Compound & Space group & Method & Plasma frequency [eV] & Root mean square (RMS) electron velocity on the Fermi surface [×10⁵ m/s] & Electrical resistivity times electron MFP [×10⁻¹⁶ Ω m²] & Lowest free-carrier plasma energy [eV] & max. plasma freq. [eV] & ρλ product along the best axis [×10⁻¹⁶ Ω m²] \\
\hline
YVRu2 & P4/mmm & DFT (r2SCAN) & 4.10 & 4.13 & 14.4 & 3.84 & 4.22 & 14.4 \\
W2Cr3Ge & R-3m & DFT (r2SCAN) & 3.45 & 2.76 & 12.4 & 3.09 & 3.62 & 11.6 \\
tetragonal Sc$_4$Ru$_3$Al & P4/mmm & DFT (r2SCAN) & 4.60 & 4.93 & 12.4 & 4.53 & 4.75 & 12.2 \\
orthorhombic Ti$_4$V$_3$Ni$_5$ & Amm2 & DFT (r2SCAN) & 1.84 & 1.31 & 20.8 & 1.42 & 2.12 & 15.5 \\
rhombohedral Sc$_4$Pt$_3$Ga & R-3m & DFT (r2SCAN) & 4.50 & 5.27 & 13.4 & 3.71 & 4.85 & 11.8 \\
monoclinic SrLa$_5$Sb$_6$ & C2/m & r2SCAN+rVV10 & 2.33 & 4.15 & 41.4 & 2.29 & 2.37 & 39.7 \\
monoclinic SrAu$_4$Ge$_2$ & C2/m & DFT (r2SCAN) & 4.06 & 8.25 & 25.8 & 2.96 & 4.75 & 19.9 \\
orthorhombic Ni$_3$RhIr$_2$ & Fddd & DFT (r2SCAN) & 4.64 & 2.97 & 7.84 & 2.82 & 5.80 & 5.47 \\
tetragonal Pt$_{12}$ZnSn$_3$ & P4/mmm & DFT (r2SCAN) & 2.21 & 2.52 & 27.7 & 1.30 & 2.55 & 21.7 \\
tetragonal La$_2$RhGa$_{10}$ & I4/mmm & DFT (r2SCAN) & 3.50 & 5.53 & 24.7 & 2.54 & 3.89 & 20.4 \\
monoclinic Ag$_2$AuAl & C2/m & DFT (r2SCAN) & 7.83 & 12.8 & 10.5 & 7.16 & 8.21 & 9.80 \\
tetragonal La$_2$Rh$_4$InSb$_3$ & P-4m2 & DFT (r2SCAN) & 3.43 & 4.13 & 18.6 & 2.20 & 3.91 & 14.5 \\